DFT results

clean GaN(000-1)-(2×2) with Ga adatoms, neutral B atom on Ga's site, 1.05 nm² supercell by RPBE//r²SCAN+rVV10 (remark: r2SCAN+rVV10 missed its lab check) → segregation energy from the sixth atomic layer to an adatom's place (negative if favourable) -0.37 eV, energy change on moving the atom from the sixth layer to the second layer -0.71 eV, E_seg, 6th → 4th layer (negative if favorable) -0.23 eV
BHCl2(a) → BCl2(a) + H(a) on the Ru(0001) facet by rev-vdW-DF2 (remark: not checked against measurements) → reaction energy for separately adsorbed reactants and products 0.03 eV
Ti3AlC(001)/amorphous HfO2/Ti3AlC(001), Al atom (bonded to 1 O at 1.85 Å and 7 Ti at 2.85 to 3.22 Å; in the electrode's outer plane) in a stack by r²SCAN ΔSCF (remark: atoms' shifts narrowly missed their lab check; one small model of the interface; the stack's own moments are left out) → Al 2p BE (vs. EF, calibrated to one measured line) 72.88 eV
In-Ga-Zn oxide (amorphous, 1:1:2 metal atomic ratio), O atom (of a hydroxyl; neighbours Zn at 2.03 Å (which has 4 O), Zn at 2.07 Å (4 O), In at 2.27 Å (6 O); H at 0.988 Å; 0.99 Å from the defect) at interstitial H (charge +1; as a hydroxyl; nearest metals Zn at 2.2 Å, Zn at 2.5 Å, Zn at 2.5 Å, In at 2.7 Å and Zn at 3.1 Å), 1 eV smearing, energy calibration from the experimental ZnO peak position by r²SCAN with half a core hole (remark: not checked against measurements; a learned potential made the glass) → X-ray absorption cross section at the single peak of the oxygen K edge 1.29 Mb
In-Ga-Zn oxide (amorphous, 1:1:4 metal atomic ratio), Zn atom (neighbours O at 1.89, 1.90 and 1.90 Å; nearest metal Zn at 3.01 Å; 2.31 Å from the defect) at an O vacancy (charge +2; the missing O was bonded to 1 In and 3 Zn; nearest metals Zn at 2.0 Å, Zn at 2.3 Å, In at 2.4 Å, Zn at 2.6 Å and Zn at 3.3 Å) by HSE06 on r²SCAN geometries (remark: such values missed their lab check; a learned potential made the glass) → C_Q(⁶⁷Zn) 54.5 MHz, quadrupole asymmetry parameter η 0.27
IGZO (P2/m), vacancy–vacancy defect pair (V_Zn–V_O), with an ordered cation distribution, O site with local environment 2 Ga + 2 Zn, mean neighbour distance 1.99 Å, net spin moment 0 μB when the charge is +2 and 1 μB when it is +1, in a metastable geometry when it is +1 by r2SCAN (remark: one charge is never the lowest (negative U); one charge would lose its carrier to a band; this method missed its lab check) → charge-state transition level (+2/+1) referenced to the VBM 1.89 eV, charge-state transition level (+2/+1) under the CBM -0.10 eV
α-quartz SiO2 (P3221), interstitial Cu, charge 0, spin 1/2, about C2 symmetry by r²SCAN on HSE06 geometries (remark: this charge is never the stable one) → sum of Cu atomic spin populations 0.35 electrons, sum of O atomic spin populations 0.46 electrons, sum of Si atomic spin populations 0.19 electrons
gallium nitride, substitutional rhenium on the gallium site (Re_Ga), most stable configuration of each charge state by HSEsol (remark: not checked against measurements) → charge-state transition level (+1/0) referenced to the VBM 2.83 eV, shift per unit pressure of the (+1/0) defect level measured from the valence band edge, ET − EV -1 meV/GPa, ∂(E_CBM − ε(+1/0))/∂P 37 meV/GPa
Ir(cod) adsorbed on Al/Ir-terminated IrAl(110), cod: 1,5-cyclooctadiene by rev-vdW-DF2 (remark: this method missed its lab check) → formation energy relative to Ir(s), CH4(g) and H2(g) 6.75 eV
near-interface Ga dangling bond backed by three N, Si3N4 on the polar faces of Al0.25Ga0.75N, depth 0.6 Å in Al0.25Ga0.75N from interface 1 between metal-polar (0001) Al0.25Ga0.75N and Si3N4 by TASK (remark: one site in one model; the defect moves or rebonds away from this site; the same calculation in HSE06 failed its lab check on Si and SiC) → +1/-1 trap level above the Al0.25Ga0.75N valence band edge 2.21 eV
the transition state of the gas-phase ligand exchange GeH4 + SiH2Cl2 → GeH3Cl + SiH3Cl, singlet path by ωB97X-D3(BJ) → d(Ge–H) of the breaking bond 1.76 angstrom, Ge–H Mayer BO (bond being broken) 0.37, d(Si–Cl) of the breaking bond 2.44 angstrom, Si–Cl Mayer BO (bond being broken) 0.56, r(Ge–Cl) for the bond being formed 2.57 angstrom, Mayer bond order of the incipient Ge···Cl bond 0.43
zirconium film strained to the in-plane lattice constant of monolayer MoS2, 1 ML thick by r²SCAN+rVV10 → electron work function 4.04 eV, shortest distance between the first layer and substrate S atoms 2.52 angstrom, mean Bader charge per first-layer atom 0.71 e, size of the outermost atomic layer's Hirshfeld spin moment, per atom 0.91 μB, top-layer εd relative to EF 1.24 eV
molybdenum, tin substitutional (Sn_Mo) by r2SCAN (remark: the same calculation in PBEsol missed its lab check) → trace of the relaxation volume tensor 3.9 Å³, slope of the defect formation energy versus biaxial strain in the (110) plane (tensile positive) -73 meV/%, dE_f/dε (uniaxial stress ∥ [100], tensile ε > 0) -33 meV/%
gas-phase dissociation SnCl2(OMe2) → SnCl(OMe2) + Cl by r²SCAN-D4//ωB97X-D3(BJ) (remark: not checked against measurements) → bond dissociation energy at 0 K 4.14 eV
gaseous MnO2Cl, name: chlorodioxomanganese by ωB97M-V//ωB97X-D3(BJ) (remark: a ground state's spin is unsure; spin-contaminated) → weight of O-centered 2p orbitals in the vertical-ionization hole orbital 56 %, weight of Cl-centered 3p orbitals in the vertical-ionization hole orbital 22 %, weight of Mn-centered 3d orbitals in the vertical-ionization hole orbital 20 %, root-mean-square orbital radius r_rms of the electron removed by vertical ionization 1.7 angstrom
gaseous MoCl2(OEt), name: dichloro(ethoxo)molybdenum by ωB97M-V//ωB97X-D3(BJ) → weight of Mo-centered 4d orbitals in the vertical-ionization hole orbital 72 %, weight of Cl-centered 3p orbitals in the vertical-ionization hole orbital 10 %, weight of O-centered 2p orbitals in the vertical-ionization hole orbital 10 %, root-mean-square orbital radius r_rms of the electron removed by vertical ionization 1.5 angstrom
gaseous BCl2(dmp)⁺, doublet, cation of: dichloro(3-dimethylaminopropyl)borane by ωB97X-D3(BJ) → Hirshfeld charge on B 0.15 e, Hirshfeld partial charge on each chlorine atom 0.00 e, Hirshfeld charge on the 3-dimethylaminopropyl ligand 0.85 e, Hirshfeld spin on B 0.12, Hirshfeld spin population per Cl atom 0.09, Hirshfeld spin population on the 3-dimethylaminopropyl ligand 0.70
isolated Sc⁰–Ni⁰ atom pair, lowest electronic state identified by scalar-relativistic r²SCAN → energy difference ΔE between the second-lowest and lowest electronic configurations found at a separation of 1 Å 0.53 eV, energy difference ΔE between the second-lowest and lowest electronic configurations found at a separation of 1.1 Å 0.37 eV, energy difference ΔE between the second-lowest and lowest electronic configurations found at a separation of 1.2 Å 0.21 eV, energy difference ΔE between the second-lowest and lowest electronic configurations found at a separation of 1.3 Å 0.06 eV, energy difference ΔE between the second-lowest and lowest electronic configurations found at a separation of 1.4 Å 0.08 eV, energy difference ΔE between the second-lowest and lowest electronic configurations found at a separation of 1.5 Å 0.22 eV
gaseous AlH2(OSiMe3), name: dihydrido(trimethylsiloxo)aluminium by PBE0-D3(BJ)//ωB97X-D3(BJ) (remark: not checked against measurements) → vertical IE 9.59 eV, adiabatic IE 8.97 eV, AEA 0.33 eV, VDE of the anion 1.24 eV
gas-phase dissociative ionization e⁻ + PEt → P + C2H5⁺ + 2 e⁻ by PBE0-D3(BJ)//ωB97X-D3(BJ) (remark: not checked against measurements) → thermochemical onset at 0 K 10.82 eV
osmium monosilicide (Pm-3m), silicon interstitial (Si_i) by RPBE (remark: the same calculation in r2SCAN missed its lab check on diffusion in compounds) → migration barrier 0.03 eV, diffusion activation energy Q, E_f + Em, stoichiometric composition at 300 °C 6.11 eV
the reaction CH3N(CH2)CH2CH(CH3)O* → CH3CH(O)CH2N(CH2)CH2* + H* on Ni-terminated δ-Ni2Si(100) (axes b < a < c) by harmonic transition-state theory on r²SCAN+rVV10//rev-vdW-DF2 (remark: the same calculation in rev-vdW-DF2 missed its lab check on barriers) → log₁₀ of the forward rate constant kf (s⁻¹) at 200 °C 6.9, log₁₀ of the forward rate constant kf (s⁻¹) at 300 °C 8.0, log₁₀ of the forward rate constant kf (s⁻¹) at 400 °C 8.8, log10 of the backward rate constant in site⁻¹ s⁻¹ at 300 °C and unit coverages 8.3
gaseous c-C6H12, name: cyclohexane by binary-encounter-Bethe (BEB) theory on Hartree-Fock orbitals with an ωB97M-V threshold (remark: not checked against measurements) → electron-impact total ionization cross section (TICS) at 12 eV 0.328 Å², electron-impact total ionization cross section (TICS) at 15 eV 1.68 Å², electron-impact total ionization cross section (TICS) at 20 eV 5.03 Å², electron-impact total ionization cross section (TICS) at 30 eV 10.2 Å², electron-impact total ionization cross section (TICS) at 50 eV 14.6 Å², electron-impact total ionization cross section (TICS) at 70 eV 15.6 Å²
H2O/Si(110):H, with each top-layer Si bonded to a single H, non-dissociative adsorption, θ = 0.80 nm⁻² by rev-vdW-DF2//r²SCAN+rVV10 (remark: not checked against measurements) → binding energy to the surface (negative if bound) -0.12 eV
Ga in place of one Si atom 2.1 Å below the Ru/Si-terminated CsCl-type RuSi(110) surface by rev-vdW-DF2 → height h of Ga above the top atoms of the bare surface -2.13 angstrom, off-center displacement of Ga 0.02 angstrom, shortest d(Ga–Ru) 2.50 angstrom, shortest d(Ga–Si) 2.92 angstrom, atoms-in-molecules (AIM) charge of gallium 0.60 e, largest atomic displacement in the host lattice 0.06 angstrom
aqueous cleavage of the Ge-O bond of GeH2(GeH3)-OH (a cluster model of germanium) by HF2⁻, microsolvated by 3 extra waters, 1 mol/L etchant, associative route by ωB97M-V/SMD//B3LYP-D4 (remark: this method missed its lab check; no saddle was found, so a constrained structure stands in for it) → Gibbs free energy of the first transition state (Ge-F bond formation and H transfer) relative to the separated reactants at 25 °C 54.8 kJ mol⁻¹, relative free energy of TS2 at 25 °C (Ge-O cleavage, separated reactants taken as zero) 27.3 kJ mol⁻¹
unsupported (111) nanosheet comprising 5 cationic layers of orthorhombic Pca21-HfO2, clean slab at +3% equibiaxial strain, polar axis along [001] by r²SCAN+rVV10 (remark: not checked against measurements) → film-center polar displacement along the bulk polar direction divided by the bulk polar displacement 74 %, abs. IP polar displacement, cations vs. anions, film center 0.188 angstrom, polar cation shift u⊥ w.r.t. anions (film center, toward the + face) 0.050 angstrom
clean (0001) surface of cobalt, inhibitor layer of aniline (bound by aniline → C6H6N* + ½ H2), surface cell area 1.47 nm² by optB88-vdW//r²SCAN+rVV10 (remark: r2SCAN+rVV10 missed its lab check on layers' densities and losses) → reaction energy per added molecule from 0 to 0.7 per nm² -1.27 eV, reaction energy per added molecule from 0.7 to 1.4 per nm² -0.99 eV, reaction energy per added molecule from 1.4 to 2 per nm² -0.82 eV, reaction energy per added molecule from 2 to 2.7 per nm² -0.54 eV
aluminum (Fm-3m), hafnium substitutional (Hf_Al) by PBEsol + defect scattering theory → dρ_0/dc (c → 0) 5.49 μΩ cm per at.%
In-Ga-Zn oxide (amorphous, 1:3:6 metal atomic ratio), 42 Zn atoms, pristine, quenched model 4 by r2SCAN (remark: not checked against measurements; a learned potential made the glass) → initial-state Zn 1s core-level shift (CLS) from the mean binding energy of all Zn sites, averaged over the 33 with 4 O nearest neighbours 0.02 eV, initial-state Zn 1s core-level shift (CLS) from the mean binding energy of all Zn sites, averaged over the 7 with 5 O nearest neighbours -0.11 eV
Cu2O(100) with bridging OH at an areal density of 5.6/nm², standing in for copper's native oxide, reaction [C2H3O2]* + HfCl4 → Cl* + [C2H3O2]HfCl3* at a full inhibitor layer of acetic acid (bound by AcOH + OH* → C2H3O2* + H2O; 5.6 per nm²), less one molecule per cell,, surface cell area 1.43 nm² by rev-vdW-DF2//r²SCAN+rVV10 (remark: not checked against measurements) → reaction energy from the separated reactants to the adsorbed products -0.89 eV
substitutional N on an O site near the amorphous HfO2/amorphous InGaZn4O7 interface, within non-crystalline InGaZn4O7, 6.7 Å from interface no. 1 by r2SCAN (remark: one site in one model; a metastable level in HSE06; the glass itself may hold the carrier; the same calculation in HSE06 missed its lab check) → 0/-1 trap level above the valence band edge of amorphous InGaZn4O7 0.76 eV